Calculated properties

Compound	Symmetry	Functional	Mean imaginary part of the interband dielectric function from 800 to 2500 nm
lutetium iridium germanide (Lu3Ir2Ge3)	Cmcm	r²SCAN	27
intermetallic Mg2HfPt9	P4/mmm	r²SCAN	30
titanium niobium nickel silicide (TiNbNi2Si4)	P4mm	r²SCAN	34
silver bismuth aluminum sulfide (Ag3Bi3AlS8)	R-3m	r²SCAN	4.0
NaTl-type LiZn	Fd-3m	r²SCAN	22
lanthanum rhodium aluminum germanide (La3RhAl3Ge2)	P-62m	r²SCAN	18
intermetallic MgTi4Ru5	P4/mmm	r²SCAN	16
ZrCuZn2	Cmcm	r²SCAN	33
intermetallic MoPdPt14	P4/mmm	r²SCAN	95
AlC2SV4	P-6m2	r²SCAN	38
V5Mo2Ir	I4/mmm	r²SCAN	54
intermetallic Ba3Zn4Sn4	Immm	r²SCAN	17
MgNiB4	Pbam	r²SCAN	20
calcium rhodium germanide (Ca3Rh2Ge4)	C2/m	r²SCAN	26
intermetallic ScRh4ZnGa2	P4/mmm	r²SCAN	24
intermetallic ScPt2Sn	Cmcm	r²SCAN	34
IrGa2	Pnma	r²SCAN	7.8
C4OZr8	P-4m2	r²SCAN	28
intermetallic Pd9InSn2	P4/mmm	r²SCAN	35
COZr4	P2/m	r²SCAN	26
Ge3La3Si	Imm2	r²SCAN	29
Sc4ZrSb5	Immm	r2SCAN+rVV10	14
intermetallic ScPd2Al3	P6/mmm	r²SCAN	28
YRu2Al2B	P4/mmm	r²SCAN	25
Bi3SeTe4Y8	R-3m	r2SCAN+rVV10	12
La2ZrRh4Ge3	P-4m2	r²SCAN	31
intermetallic MgRh2In	P4/mmm	r²SCAN	19
intermetallic NbCoRu	P6_3/mmc	r²SCAN	34
intermetallic NbNiRh	Amm2	r²SCAN	50
intermetallic IrPdPt6	P4/mmm	r²SCAN	88
Cu2HfIn2Pd2Ti	P-4m2	r²SCAN	29
intermetallic TaRhAu	Imm2	r²SCAN	20